Computed values

CuGe2P3 (Cc) | GGA-PBEsol | incompressibility: 90 GPa; vs measured: CuGe2P3 (E1, F-43m): bulk modulus = 86.7 GPa
Rb₂BaCd₂Se₃S (No. 8) | PET-MAD-S 1.6 (machine-learned potential) | incompressibility: 17 GPa
BaSrBiF₂ (No. 107) | SevenNet-0 (machine-learned potential) | incompressibility: 34 GPa
MgAl2Se4 (I-42m) | HSE | incompressibility: 40 GPa
Sc₄P₃Se (No. 221) | GGA-PBEsol | incompressibility: 103 GPa
Ti₃MnPd₄ (No. 123) | PET-OMat-S (machine-learned potential) | incompressibility: 156 GPa
Fr₅HF₄ (No. 87) | GGA-PBEsol | incompressibility: 21 GPa
NbRu₂RhAl₂ (No. 99) | GGA-PBEsol | incompressibility: 221 GPa
Li₂SiSe₃ (No. 36) | r²SCAN | incompressibility: 32 GPa
ordered TaSi₁.₅Ge₀.₅ (No. 38) | PET-OMat-S (machine-learned potential) | incompressibility: 166 GPa
ordered ZnSi₀.₂₅Ge₀.₇₅O₃ (No. 2) | MACE-MPA-0 (machine-learned potential) | incompressibility: 199 GPa
BiSbSSe2 (Pm) | PET-OMat-S+D3(BJ) (machine-learned potential) | incompressibility: 36 GPa